Simulation summary

Q: What does r²SCAN+rVV10 give for a Te atom (bonded to 2 C) of gaseous bis(tert-butyl)tellurium (Te(tBu)2) (free molecule)?
A: The bond length d(Te-C) is 2.21 Å.